First-principles data

| compound | space group | system | method | surface energy [J m-2] |
|---|---|---|---|---|
| IrPt8 | I4/mmm | (110) surface, 5.9 Å film | GGA-PBEsol | 2.17 |